Calculated properties

- tetragonal Hg2SnF4 in I4/m, no. 87: r2SCAN+rVV10 with independent particles and HSE06's gap, where absorption reaches 1 per μm (remark: by direct transitions alone, 0.07 eV above the indirect gap) photon energy at which absorption reaches 1 per μm 2.12 eV
- orthorhombic ordered AuBr0.5Cl0.5 in Pmma, no. 51, gap: HSE06, wavelength: 589, thickness: 500: r2SCAN+rVV10 with independent particles and HSE06's gap, where absorption reaches 1 per μm (remark: by direct transitions alone, 0.48 eV above the indirect gap) photon energy at which absorption reaches 1 per μm 3.02 eV